Task: estimate the r2SCAN result for argon trapped by the molybdenum vacancy in AlMo3 (Pm-3n) (remark: not checked against measurements).
Answer: log10 of the vacancy-to-host-atom ratio at which half of the argon is trapped at 100 °C -90.7, log10 of the vacancy-to-host-atom ratio at which half of the argon is trapped at 400 °C -50.8 and log10 of the vacancy-to-host-atom ratio at which half of the argon is trapped at 800 °C -32.3

Task: estimate the r2SCAN+rVV10 on rescaled r2SCAN geometries result for argon trapped by the carbon vacancy in CW (P-6m2) (remark: not checked against measurements; the small cell strains the interstitial, raising its energy).
Answer: log10 of the vacancy-to-host-atom ratio at which half of the argon is trapped at 100 °C -107.5, log10 of the vacancy-to-host-atom ratio at which half of the argon is trapped at 400 °C -59.3 and log10 of the vacancy-to-host-atom ratio at which half of the argon is trapped at 800 °C -36.9

Task: estimate the r2SCAN result for vacancy-trapped argon in Pd (Fm-3m) (remark: not checked against measurements; run without spin, though r2SCAN would give the crystal moments; the small cell strains the interstitial, raising its energy).
Answer: log10 of the vacancy-to-host-atom ratio at which half of the argon is trapped at 100 °C -65.7, log10 of the vacancy-to-host-atom ratio at which half of the argon is trapped at 400 °C -35.8 and log10 of the vacancy-to-host-atom ratio at which half of the argon is trapped at 800 °C -21.9

Q: What does RPBE on rescaled r2SCAN geometries give for argon trapped by the titanium vacancy in CTi (Fm-3m) (remark: not checked against measurements; the lowest interstitial has a host atom off its site, which may take a high barrier to reach; the lone vacancy reconstructs, with host C displaced off the lattice sites)?
A: The log10 of the vacancy-to-host-atom ratio at which half of the argon is trapped at 100 °C is -50.6, the log10 of the vacancy-to-host-atom ratio at which half of the argon is trapped at 400 °C is -27.9 and the log10 of the vacancy-to-host-atom ratio at which half of the argon is trapped at 800 °C is -17.3.